First-principles data

Compound; Symmetry; Functional; Remark; Net moment [μB/atom]
KAsSe2; #9; DFT-r2SCAN; -; 0.00
Ba2OTe; C2/c; DFT-HSE06; -; 0.00
Li2WCl6; P-1; r2SCAN+U; the magnetic order is undecided; 0.22
Sm3BiN; #221; DFT-r2SCAN; 4f moments left out; 0.00